When the reaction Ir(acac)3* → Ir(CH3C(O)CC(CH3)O)(acac)2* + H* on Ir(211) precovered with 5.5 NH per nm² (1.82 nm² cell, acac: acetylacetonate) is calculated with harmonic transition-state theory on r²SCAN+rVV10//rev-vdW-DF2 (remark: the same calculation in rev-vdW-DF2 missed its lab check on clean surfaces' barriers; the layer rearranges into a higher form than its reference, and a lower one may exist; the search may have missed a lower arrangement of the layer; may be too fast, as any rise to the separated fragments isn't counted), the log10 of the forward rate constant in s⁻¹ (200 °C) is 5.0, the log10 of the forward rate constant in s⁻¹ (300 °C) is 6.4 and the log10 of the forward rate constant in s⁻¹ (400 °C) is 7.4.
When the reaction Si2H6* → 2 SiH3* on Si-terminated C54-TiSi2(111) precovered with 15.4 F per nm² (lateral cell area: 1.36 nm²) is calculated with harmonic transition-state theory on RPBE//rev-vdW-DF2 (remark: the surface itself rearranges; the layer rearranges into a lower form than its reference; it may split as it lands; the layer has a lower arrangement that the search missed; counts from the reactant's rearranged layer; the top may be too high, as its layer is in a higher form than the reactant's; may include a further rebuilding of the surface; only an estimate, as no saddle converged; the reactant is unbound in this method, so this means little), the log10 of the forward rate constant in s⁻¹ (200 °C) is -21.7, the log10 of the forward rate constant in s⁻¹ (300 °C) is -15.6 and the log10 of the forward rate constant in s⁻¹ (400 °C) is -11.3.
We ran harmonic transition-state theory on rev-vdW-DF2 on the surface step RuOF4* + Al* → RuOF3* + AlF* on an Ru(0001) slab carrying 13.8 preadsorbed Al atoms per nm² (lateral cell area: 1.02 nm²) (remark: this method missed its lab check on clean surfaces' barriers; an adsorbed state may be short-lived; it may split as it lands; the surface itself rearranges; the barrier may be too high, as the path starts above the reactants' lowest state; the barrier may be too low, as DFT didn't follow the whole path; may be too fast, as any rise to the separated fragments isn't counted) and found that its log10 of the forward rate constant in s⁻¹ (200 °C, per site at unit coverages) is -1.2, its log10 of the forward rate constant in s⁻¹ (300 °C, per site at unit coverages) is 1.3 and its log10 of the forward rate constant in s⁻¹ (400 °C, per site at unit coverages) is 3.2.
We ran harmonic transition-state theory on RPBE//rev-vdW-DF2 on the reaction Al(N(CH3)2)3I* → Al(N(CH3)2)2I* + N(CH3)2* on Al-terminated D023-ZrAl3(110) and found that its log10 of the forward rate constant in s⁻¹ (200 °C) is 4.9, its log10 of the forward rate constant in s⁻¹ (300 °C) is 6.1, its log10 of the forward rate constant in s⁻¹ (400 °C) is 6.9 and its log10 of the backward rate constant in s⁻¹ (300 °C, per site at unit coverages) is -3.4.
When the elementary step Rh(acac)3* → Rh(acac)2* + acac* on Rh(111) with 1.3 acac nm⁻² preadsorbed (1.57 nm² cell, acac: acetylacetonate) is calculated with harmonic transition-state theory on r²SCAN+rVV10//rev-vdW-DF2 (remark: the same calculation in rev-vdW-DF2 missed its lab check on clean surfaces' barriers; the energy of spin polarization is rev-vdW-DF2's; DFT didn't follow the whole path; the slab's lower magnetic state isn't used; may be too fast, as any rise to the separated fragments isn't counted; further bonds break past the saddle), the log10 of the forward rate constant in s⁻¹ (200 °C) is -8.3, the log10 of the forward rate constant in s⁻¹ (300 °C) is -4.3 and the log10 of the forward rate constant in s⁻¹ (400 °C) is -1.5.
We ran harmonic transition-state theory on r²SCAN+rVV10//rev-vdW-DF2 on the reaction Al(N(CH3)2)2(Me-amd)* → Al(N(CH3)2)(Me-amd)* + N(CH3)2* on Al-terminated NiAl(100) (Me-amd: N,N'-dimethylacetamidinate) (remark: the same calculation in rev-vdW-DF2 missed its lab check on barriers; the barrier may be far too high, as the path may not begin at the reactant's lowest pose; no saddle, as the path falls straight to the products) and found that its log10 of the forward rate constant in s⁻¹ (200 °C) is 3.3, its log10 of the forward rate constant in s⁻¹ (300 °C) is 5.0, its log10 of the forward rate constant in s⁻¹ (400 °C) is 6.2, its log10 of the backward rate constant in s⁻¹ (300 °C, per site at unit coverages) is 3.7 and its log10 of the reaction probability per collision from the gas (300 °C) is 0.0.
When OH* → H* + O*, RhAl(110), Al/Rh-terminated, 8.9 O·nm⁻² pre-adsorbed (lateral cell area: 1.01 nm²) is calculated with harmonic transition-state theory on rev-vdW-DF2 (remark: this method missed its lab check on clean surfaces' barriers; the surface itself rearranges; the barrier may be too high, as the path starts above the reactants' lowest state; the layer rearranges into a higher form than its reference, and a lower one may exist; may include a further rebuilding of the surface), the log10 of the forward rate constant in s⁻¹ (200 °C) is -3.2, the log10 of the forward rate constant in s⁻¹ (300 °C) is -0.5 and the log10 of the forward rate constant in s⁻¹ (400 °C) is 1.4.
We ran harmonic transition-state theory on rev-vdW-DF2 on Si2H6* + Cl* → SiH3SiH2* + HCl* on Ni/Si-terminated NiSi(111) with 6.9 Cl/nm² precoverage (lateral cell area: 1.16 nm²) (remark: this method missed its lab check on clean surfaces' barriers; the layer rearranges into a higher form than its reference, and a lower one may exist; the surface itself rearranges) and found that its log10 of the forward rate constant in s⁻¹ (200 °C, per site at unit coverages) is 0.8, its log10 of the forward rate constant in s⁻¹ (300 °C, per site at unit coverages) is 2.8 and its log10 of the forward rate constant in s⁻¹ (400 °C, per site at unit coverages) is 4.2.
We ran harmonic transition-state theory on r²SCAN+rVV10//rev-vdW-DF2 on the surface reaction CH3CH_ads → CH3C_ads + H_ads on RuAl(110), Al/Ru termination (remark: the same calculation in rev-vdW-DF2 missed its lab check on barriers; the saddle is mainly another motion than the bond's breaking; the slab's lower magnetic state isn't used) and found that its log10 of the forward rate constant in s⁻¹ (200 °C) is 11.4, its log10 of the forward rate constant in s⁻¹ (300 °C) is 11.9, its log10 of the forward rate constant in s⁻¹ (400 °C) is 12.2 and its log10 of the backward rate constant in s⁻¹ (300 °C, per site at unit coverages) is 1.7.
When the reaction Al(CH3CH(CH2)CH3)(Cp)* → Al(CH3CH(CH2)CH3)* + (Cp)* on Al/Ir-terminated IrAl(110) is calculated with harmonic transition-state theory on optB88-vdW//rev-vdW-DF2 (remark: the same calculation in rev-vdW-DF2 missed its lab check on barriers; an adsorbate's ring lies on the surface, and has nearly left its metal; the saddle is mainly another motion than the bond's breaking), the log10 of the forward rate constant in s⁻¹ (200 °C) is 5.6, the log10 of the forward rate constant in s⁻¹ (300 °C) is 7.0 and the log10 of the forward rate constant in s⁻¹ (400 °C) is 8.0.
When the reaction Ti(CH3)Cp2* → TiCp2* + CH3* on Si/Ti-terminated Ti5Si3(0001) is calculated with harmonic transition-state theory on rev-vdW-DF2 (remark: this method missed its lab check on barriers; the program warned about an electronic state; an adsorbate's ring lies on the surface, and has nearly left its metal), the log10 of the forward rate constant in s⁻¹ (200 °C) is 7.0, the log10 of the forward rate constant in s⁻¹ (300 °C) is 8.1 and the log10 of the forward rate constant in s⁻¹ (400 °C) is 8.9.
When the reaction Al(iPr-amd)(C2H5)* → Al(iPr-amd)* + C2H5* on Al-terminated Ni2Al3(10-11) (iPr-amd: N,N'-diisopropylacetamidinate) is calculated with harmonic transition-state theory on r²SCAN+rVV10//rev-vdW-DF2 (remark: the same calculation in rev-vdW-DF2 missed its lab check on barriers; the barrier may be far too high, as the top wasn't joined to the reactant; no saddle, as the path falls straight to the products), the log10 of the forward rate constant in s⁻¹ (200 °C) is 4.3, the log10 of the forward rate constant in s⁻¹ (300 °C) is 6.3, the log10 of the forward rate constant in s⁻¹ (400 °C) is 7.7 and the log10 of the backward rate constant in s⁻¹ (300 °C, per site at unit coverages) is 8.2.
We ran harmonic transition-state theory on optB88-vdW//rev-vdW-DF2 on the reaction CH3CC* → CH2CC* + H* on Al/Cu-terminated θ-CuAl2(101) (remark: the same calculation in rev-vdW-DF2 missed its lab check on barriers) and found that its log10 of the forward rate constant in s⁻¹ (200 °C) is 0.8, its log10 of the forward rate constant in s⁻¹ (300 °C) is 2.8, its log10 of the forward rate constant in s⁻¹ (400 °C) is 4.3 and its log10 of the backward rate constant in s⁻¹ (300 °C, per site at unit coverages) is 3.6.
We ran harmonic transition-state theory on RPBE//rev-vdW-DF2 on the reaction Mo(NH3)Cp2* → Mo(NH3)(Cp)* + (Cp)* on Mo/N-terminated β-Mo2N(001) (remark: an adsorbate's ring lies on the surface, and has nearly left its metal; the barrier may be far too high, as the path may not begin at the reactant's lowest pose; no saddle was found on the path) and found that its log10 of the forward rate constant in s⁻¹ (200 °C) is 13.0, its log10 of the forward rate constant in s⁻¹ (300 °C) is 13.1 and its log10 of the forward rate constant in s⁻¹ (400 °C) is 13.1.
We ran harmonic transition-state theory on rev-vdW-DF2 on the reaction IrCl(CO)3* → Ir(CO)3* + Cl* on Si-terminated IrSi(011) (axes b < a < c) precovered with 7.6 CH3 per nm² (lateral cell area: 1.57 nm²) (remark: this method missed its lab check on clean surfaces' barriers; an adsorbed state may be short-lived; the saddle has no imaginary mode on a rigid slab; the surface itself rearranges; the layer rearranges into a higher form than its reference, and a lower one may exist; may be too fast, as any rise to the separated fragments isn't counted) and found that its log10 of the forward rate constant in s⁻¹ (200 °C) is -0.6, its log10 of the forward rate constant in s⁻¹ (300 °C) is 1.0 and its log10 of the forward rate constant in s⁻¹ (400 °C) is 2.1.
We ran harmonic transition-state theory on RPBE//rev-vdW-DF2 on the reaction CH3OH* → CH3O* + H* on Mo(321) precovered with 6.3 Br per nm² (1.11 nm² cell) and found that its log10 of the forward rate constant in s⁻¹ (200 °C) is 9.6, its log10 of the forward rate constant in s⁻¹ (300 °C) is 10.2, its log10 of the forward rate constant in s⁻¹ (400 °C) is 10.6 and its log10 of the backward rate constant in s⁻¹ (300 °C, per site at unit coverages) is -1.7.